MgO in Fm-3m, Pb on Mg's site, net spin 1 μB at charge +1 and 0 μB at charge 0 by DD-r2SCAN (remark: such values missed their lab check) => E$_{em}$^vert (e⁻ capture, initial q = +1) 3.08 eV, vertical optical ionization energy, electron to the conduction band, initial charge state 0 5.65 eV, vertical photoluminescence energy for hole capture at charge 0 2.97 eV, vertical optical ionization energy, hole to the valence band, initial charge state +1 5.55 eV
bare cubic TaN(100), distorted, surface Ta atom (bonded to 5 N, and to O of the adsorbate; 0.6 Å below the adsorbate-free surface's top heavy atom; one of 4 alike) beside intact adsorbed dicobalt hexacarbonyl tert-butylacetylene, coverage 0.65 per nm² by r2SCAN on r2SCAN+rVV10 geometries (remark: the thin slab distorts; the surface is metastable, as it has a lower form; a lower magnetic state wasn't used; partly dissociated, with a bond stretched by over 18%) => Bader charge on Ta in the ground state 2.01 e, Bader charge on Ta in the core-hole state, including the charge of the hole 1.51 e, highest minus lowest initial-state Ta 4f7/2 core-level shift (CLS) among like atoms 0.09 eV
CH$_{3}$CCH$_{2}$N(CH$_{3}$)CH$_{3}$ adspecies on the Al termination of Ni$_{2}$Al$_{3}$(10$\bar{1}$1) by rev-vdW-DF2 => net QTAIM charge on the adsorbate -1.49 e, work function change upon adsorption at one adsorbate per 1.21 nm² -0.55 eV, highest adsorbate normal-mode frequency (harmonic approximation) 3026 cm-1
Ti(N(CH$_{3}$)$_{2}$)Cl$_{2}$ adsorbate on the (Si,Ti)-terminated Ti$_{5}$Si$_{3}$(0001) slab by rev-vdW-DF2 (remark: the program warned about an electronic state) => d_Ti–Cl of the adsorbed species 2.43 angstrom
normal Ge-Ge bond near the interface between nitrided GeO$_{2}$ and Ge(001), distance from interface 2 into the Ge: 1.1 Å by TASK (remark: one site in one model; shallow levels aren't counted) => stable charge state throughout the Ge band gap 0.00 e
4H-SiC(000$\bar{1}$) with a monolayer of H (one on each outermost C atom), etch step (*Si)3CH + NF2(g) → (*Si)3C• + NHF2(g) (NF2• taking H), 0.98 nm² supercell by RPBE//r2SCAN+rVV10 (remark: r2SCAN+rVV10 missed its lab check on barriers; on the hexagonally stacked one of this polytype's two terraces; semilocal DFT tends to lower or remove radicals' barriers; the product is barely a minimum) => transition-state energy relative to the adsorbed products 0.03 eV
In-Ga-O in the amorphous phase (In:Ga at. ratio 1:5), O atom (bonded to 3 Ga; 2.94 Å from the defect) at an O vacancy holding one H (charge +1; as H on metal; the missing O was bonded to 1 In and 2 Ga; nearest metals Ga at 1.7 Å, Ga at 1.8 Å, In at 2.6 Å, Ga at 3.3 Å and In at 3.7 Å) by LAK on r2SCAN geometries (remark: such values missed their lab check; a learned potential made the glass) => ¹⁷O quadrupole coupling constant (C_Q) 4.64 MHz
HfO$_{2}$ in Pca2$_{1}$, point defect Y$_{\mathrm{Hf}}$, q = +1, S = 1, approximate C1 symmetry by r2SCAN on HSE06 geometries (remark: a lower, rearranged state exists; the defect's images may have set the spin's place; the electron may be partly the host's own) => total hafnium spin population -0.08 electrons, total oxygen spin population 2.07 electrons, total yttrium spin population 0.00 electrons
Mo$_{2}$C in Pbcn, Cl interstitial migration, along the fastest direction [001], p(Cl$_{2}$) = 1 bar, assuming a dilute solution and no compound formation by r2SCAN+rVV10 + harmonic transition-state theory on rescaled r2SCAN geometries and vibrations (remark: not checked against measurements; the lowest interstitial has a host atom off its site, which may take a high barrier to reach; in the undisturbed crystal it would dissolve less, bind to vacancies more strongly and perhaps move faster; the small cell strains the saddle, raising its energy; one saddle of the network is mostly a move of host atoms, with an assumed prefactor; reaching this path from the most stable site may cost more) => log10 permeability in atoms/(m·s) at 100 °C -56.0, log10 permeability in atoms/(m·s) at 400 °C -23.5, log10 permeability in atoms/(m·s) at 800 °C -8.4
vapor-phase conversion of B(CH$_{3}$)$_{3}$ and GeH$_{4}$ into BH(CH$_{3}$)$_{2}$ and GeH$_{3}$CH$_{3}$ by exchange of ligands by ωB97M-V//ωB97X-D3(BJ) (remark: not checked against measurements) => enthalpy of reaction at 298 K 25.5 kJ/mol, reaction free energy ΔG at 100 °C and 1 bar 16.8 kJ/mol, reaction free energy ΔG at 200 °C and 1 bar 13.9 kJ/mol, reaction free energy ΔG at 300 °C and 1 bar 10.9 kJ/mol, reaction free energy ΔG at 400 °C and 1 bar 7.8 kJ/mol
Ru(0001) with one hcp-bound O atom per four top-layer Ru atoms (2×2 periodicity), Cl atom (bonded to Si, and to Ru of the surface) of intact adsorbed SiMeCl3, at a coverage of 0.99/nm² by r2SCAN ΔSCF on r2SCAN+rVV10 geometries (remark: its lab check passed, but had no case like this; at best metastable, as a reacted form is lower) => binding energy of the Cl 2p3/2 photoemission line (zero at the Fermi level, calibrated using one measured line) 200.03 eV
zinc blende GaAs in F$\bar{4}$3m, As$_{\mathrm{Ga}}$–C$_{\mathrm{As}}$ center, charge +1, atom: Ga with 1 C at 2.12 Å and 3 As at 2.50 to 2.52 Å, 2.1 Å from the defect by DFT (r2SCAN) => ground-state Bader charge of Ga 0.80 e, Bader charge difference Δq of Ga (defective minus pristine crystal) 0.13 e
hydroxylated hexagonal La$_{2}$O$_{3}$(0001) (10.0 OH/nm²), O atom (in C7H12HfNO; bonded to H and Hf, and to La of the surface; accepting an H bond from O) of the adsorbed product of the step O-Hf(C5H5)(NMe2)2* + H2O → O-Hf(C5H5)(NMe2)(OH)* + HNMe2 (earlier: HfCp(NMe2)3 binds at O-H and loses NMe2 as HNMe2), at a coverage of 0.83/nm² by r2SCAN ΔSCF on r2SCAN+rVV10 geometries (remark: its lab check passed, but had no case like this; one of several forms of this termination; the surface is metastable, as it has a lower form; the substrate's O line converged slowly; the product may have lower forms) => initial-state contribution to the O 1s core-level shift relative to the substrate peak 1.53 eV
Zn substituted at the Ta position in non-crystalline Cu$_{50}$Ta$_{50}$, site average by PBEsol on r2SCAN geometries (remark: not checked against measurements; a learned potential made the glass; only 2 sites gave a value; sites were chosen for an easy hop of the host's atom) => binding energy of the solute–V_Ta pair at neighbouring sites (positive = bound) -0.04 eV, ΔE‡ for the hop into a neighboring Ta vacancy 0.20 eV
low-density non-crystalline InGaZnO$_{4}$ (mass density 5.24 g/cm³), O atom (bonded to 1 In, 1 Ga and 1 Zn; 3.37 Å from the defect) at interstitial H (charge -1; as a hydroxyl; nearest metals Zn at 2.5 Å, Zn at 2.6 Å, In at 2.8 Å, Ga at 2.9 Å and Zn at 3.1 Å) by DFT (r2SCAN) (remark: not checked against measurements; a learned potential made the glass; the structure isn't a minimum in HSE06; metals trap two of the electrons, and in HSE06 such forms are almost never as stable as charge +1; without the cell's charged background, about 0.2 eV higher per unit of positive charge; with the core hole its sign may differ) => O 1s binding energy shift without final-state effects, relative to the O average in the defect-free film -0.30 eV, O 1s binding energy shift in the initial-state approximation, relative to the same atom without the defect -0.31 eV
a-Ga$_{2}$O$_{3}$, O atom (bonded to 3 Ga at 1.85 to 1.86 Å), defect-free, melt-quenched sample 7 by HSE06 on r2SCAN geometries (remark: such values missed their lab check; a learned potential made the glass) => ¹⁷O quadrupole coupling constant (C_Q) 3.81 MHz
Ga-Zn-O in the amorphous phase (Ga:Zn at. ratio 5:1), Ga atom (bonded to 4 O; 2.39 Å from the defect) at interstitial H (charge -1; as a hydroxyl; nearest metals Ga at 2.4 Å, Zn at 2.5 Å, Zn at 2.5 Å, Ga at 2.6 Å and Ga at 2.7 Å) by LAK on r2SCAN geometries (remark: such values missed their lab check; a learned potential made the glass; metals trap two of the electrons; includes a lasting rearrangement of the glass) => ⁷¹Ga quadrupolar coupling constant C_Q 13.1 MHz
non-crystalline In–Ga–Zn oxide with [In]:[Ga]:[Zn] = 5:1:3, O atom (bonded to 1 Ga and 2 Zn; 2.87 Å from the defect) at interstitial H (charge -1; as a hydroxyl; nearest metals Zn at 2.5 Å, Zn at 2.8 Å, In at 2.8 Å, In at 2.8 Å and Zn at 2.8 Å) by LAK on r2SCAN geometries (remark: such values missed their lab check; a learned potential made the glass; it may ionize in a larger cell; metals trap two of the electrons, and in HSE06 such forms are almost never as stable as charge +1; includes a lasting rearrangement of the glass) => ¹⁷O quadrupole coupling constant (C_Q) 4.57 MHz
the aqueous cleavage of the Si-O bond of Si(OH)3-OSi(OH)3 (a cluster model of SiO2) by HF, 6 further explicit waters, etchant at 1 mol/L, associative path by ωB97M-V/C-PCM//B3LYP-D4 (remark: this method missed its lab check) => relative Gibbs energy of the post-reaction complex (25 °C, separated reactants as zero) -1.8 kJ/mol
Sc in place of one Si atom 0.4 Å below the Si-terminated NbSi2(10-12) surface by RPBE on rescaled rev-vdW-DF2 geometries (remark: the same calculation in rev-vdW-DF2 missed its lab check on pure metals) => Sc_Si defect formation energy with chemical potentials from solid Sc and solid Si 0.19 eV, segregation energy relative to the equivalent site 4.1 Å below the surface (negative if this site is favored) -1.17 eV
(111) BN surface in F$\bar{4}$3m, 18.8 Å slab with stepped termination, surface cell a = 5.11 Å, b = 5.11 Å, γ = 60°, one of its two surfaces, outermost B site by DFT (r2SCAN) (remark: may depend on the slab's thickness; the slab has begun to turn into another phase) => Bader charge 2.26 e, shortest boron-nitrogen distance 1.426 angstrom
In-Ga-O in the amorphous phase (In:Ga at. ratio 3:1), O atom (neighbours Ga at 1.91 Å (which has 4 O), In at 2.21 Å (6 O), In at 2.21 Å (5 O), In at 2.25 Å (5 O)), defect-free, melt-quenched sample 8 by HSE06 ΔSCF on r2SCAN geometries (remark: not checked against measurements; a learned potential made the glass) => O 1s core-level shift (CLS) from the mean O binding energy in the pristine film 0.62 eV
Ge(110), with one H on each top Ge atom, etch step (*Ge)(*GeH)GeI2 + HI(g) → (*Ge)GeI3 + *GeH2 (HI breaking the Ge-Ge chain bond; once the site has reacted with 1 HI), 1.36 nm² cell by rev-vdW-DF2//r2SCAN+rVV10 (remark: r2SCAN+rVV10 missed its lab check on barriers; a higher saddle may lie on the way; a lower path may exist; other bonds change too; the saddle covers only a later part of the step) => E$_{a}$ (from the adsorbed state) 0.54 eV, relative TS energy (separated reactants = 0) 0.26 eV, effective barrier (largest energy rise from an earlier to a later state along the pathway) 0.54 eV
the gas-phase protolysis Rh(CH2CHCHCH2)Cp + CH3SH → Rh(CH2CHCHCH2)(CH3S) + CpH by PBE0-D3(BJ)//ωB97X-D3(BJ) (remark: the same calculation in ωB97M-V missed its lab check on transition metals' reaction enthalpies) => enthalpy of reaction at 298 K 121.0 kJ/mol